Formula & System & Method & Remark & Os 6s character of the orbital vacated on vertical ionization [%] & Portion of the vertically ionised orbital falling outside the shells occupied in the free atoms [%] & Root-mean-square orbital radius r_rms of the electron removed by vertical ionization [angstrom] \\
\hline
gaseous OsCp & name: (cyclopentadienyl)osmium & ωB97M-V//ωB97X-D3(BJ) & a structure keeps a stray imaginary mode & 81 & 12 & 1.9 \\